Simulation summary

DFT-PBE run on GeSi5 [#156], In at the Si position (site 4 of 10), 10% In finished: cell parameter a = 3.907 Å, cell parameter along the c axis = 19.95 Å, doped-site bond distance d_avg, averaged over the 4 nearest neighbours = 2.623 Å, lattice volume change on a per-atom basis = 4.643 %
DFT-PBE run on spinel CdIn2O4 [Fd-3m] finished: cell parameter a = 9.316 Å, D_calc = 6.671 g/cm^3, mean nearest-neighbour distance = 2.216 Å, mean In–neighbor distance (6 nearest neighbors) = 2.214 Å; vs expt.: a = 9.167 Å (spinel), density 6.92 g/cm³ (spinel, powder)
DFT (r2SCAN) run on MgGa3 [#194] finished: cell parameter a = 5.815 Å, cell parameter along the c axis = 4.908 Å
DFT-PBE run on Cu2FeGeS4 [Fmm2], Li substituting for Fe, 1 in 4 finished: cell parameter a = 7.572 Å, lattice parameter b = 7.549 Å, cell parameter along the c axis = 10.62 Å, doped-site bond distance d_avg, averaged over the 4 nearest neighbours = 2.393 Å, lattice volume change on a per-atom basis = 0.369 %
DFT-PBE run on magnesium silicon nitride [#166], Au at the Mg position, 1 in 7 finished: cell parameter a = 2.864 Å, cell parameter along the c axis = 15.12 Å, doped-site bond distance d_avg, averaged over the 6 nearest neighbours = 2.293 Å, lattice volume change on a per-atom basis = 4.015 %
DFT-PBE run on ZnO [F-43m] finished: cell parameter a = 4.629 Å, D_calc = 5.450 g/cm^3, mean nearest-neighbour distance = 2.004 Å, mean Zn–neighbor distance (4 nearest neighbors) = 2.004 Å; vs expt.: a = 4.47 Å (zinc-blende); ZnO (zincite, P63mc): density 5.6 g/cm³
r²SCAN+D3(BJ) run on hafnium silicon telluride [#129], Zr at the Hf position, 12.5% Zr finished: cell parameter a = 3.642 Å, cell parameter along the c axis = 9.890 Å, doped-site bond distance d_avg, averaged over the 8 nearest neighbours = 2.855 Å, lattice volume change on a per-atom basis = -0.080 %
PBE+D3(BJ) run on CuBi2LaSe5 [P3m1], Sb substituting for Se (site 5 of 5), 1 in 20 finished: cell parameter a = 4.186 Å, cell parameter along the c axis = 15.91 Å, doped-site bond distance d_avg, averaged over the 3 nearest neighbours = 2.996 Å, lattice volume change on a per-atom basis = -0.078 %
DFT (r2SCAN) run on Zr3NbC4 [#166] finished: cell parameter a = 3.286 Å, cell parameter along the c axis = 32.27 Å
DFT-PBEsol run on BaSrCr2O6 [#225] finished: cell parameter a = 7.680 Å
DFT-PBEsol run on GaAl4PSb4 [#160], Pb at the Al position (site 2 of 4), 1 in 16 finished: cell parameter a = 4.294 Å, cell parameter along the c axis = 52.17 Å, doped-site bond distance d_avg, averaged over the 4 nearest neighbours = 2.832 Å, lattice volume change on a per-atom basis = 1.749 %
DFT (r2SCAN) run on TaNbVN3 [R3], Hf substituting for Ta, 1 in 4 finished: cell parameter a = 5.025 Å, cell parameter along the c axis = 8.419 Å, doped-site bond distance d_avg, averaged over the 6 nearest neighbours = 2.211 Å, lattice volume change on a per-atom basis = 0.808 %
PBE+D3(BJ) run on SnMoS2Se2 [#156], Sb at the Sn position, 1 in 4 finished: cell parameter a = 3.381 Å, cell parameter along the c axis = 12.84 Å, doped-site bond distance d_avg, averaged over the 6 nearest neighbours = 2.770 Å, lattice volume change on a per-atom basis = 2.117 %
DFT-PBE run on Ti7PtSi8 [#6], As at the Si position (site 1 of 8), 1 in 16 finished: cell parameter a = 6.503 Å, lattice parameter b = 3.691 Å, cell parameter along the c axis = 10.03 Å, doped-site bond distance d_avg, averaged over the 9 nearest neighbours = 2.660 Å, lattice volume change on a per-atom basis = 0.985 %
DFT (LDA) run on CrFeAl2 [#123], Mo at the Cr position, 1 in 8 finished: cell parameter a = 2.838 Å, cell parameter along the c axis = 6.055 Å, doped-site bond distance d_avg, averaged over the 14 nearest neighbours = 2.767 Å, lattice volume change on a per-atom basis = 0.936 %
DFT (r2SCAN) run on CuPt-ordered InGaP2 finished: cell parameter a = 4.013 Å, cell parameter along the c axis = 19.75 Å
DFT-PBEsol run on Hf7ZrCN7 [#1], Cl at the N position (site 1 of 7), 1 in 14 finished: cell parameter a = 3.166 Å, lattice parameter b = 5.480 Å, cell parameter along the c axis = 11.41 Å, doped-site bond distance d_avg, averaged over the 6 nearest neighbours = 2.455 Å, lattice volume change on a per-atom basis = 2.823 %
PBE+D3(BJ) run on MgZnCl4 [#12] finished: cell parameter a = 11.87 Å, lattice parameter b = 3.584 Å, cell parameter along the c axis = 6.199 Å, D_calc = 2.961 g/cm^3, mean nearest-neighbour distance = 2.479 Å, angle between the a and c axes of the conventional cell = 100.0 deg
DFT-PBE run on indium metal [#139] (remark: doubtful: the cell's symmetry or starting geometry may have kept it from a lower structure) finished: cell parameter a = 3.451 Å, cell parameter along the c axis = 4.553 Å, mean nearest-neighbour distance = 3.337 Å, separation of the closest pair of atoms = 3.337 Å; vs expt.: a = 3.252, c = 4.946 Å (tetragonal, 299 K)
DFT-PBEsol run on anticotunnite dicesium selenide finished: cell parameter a = 8.800 Å, lattice parameter b = 5.447 Å, cell parameter along the c axis = 10.69 Å
DFT-PBE run on SnGe [#166] finished: cell parameter a = 4.392 Å, cell parameter along the c axis = 21.52 Å
DFT (r2SCAN) run on SnGeSi4 [#156] finished: cell parameter a = 4.009 Å, cell parameter along the c axis = 9.827 Å
DFT-PBEsol run on PtHgSn [#216], Zn at the Pt position, 1 in 8 finished: cell parameter a = 6.402 Å, doped-site bond distance d_avg, averaged over the 8 nearest neighbours = 2.778 Å, lattice volume change on a per-atom basis = 0.337 %
DFT (r2SCAN) run on dicopper selenide [#63], As at the Se position, 25% As finished: cell parameter a = 3.927 Å, lattice parameter b = 7.476 Å, cell parameter along the c axis = 7.206 Å, doped-site bond distance d_avg, averaged over the 5 nearest neighbours = 2.354 Å, lattice volume change on a per-atom basis = -1.106 %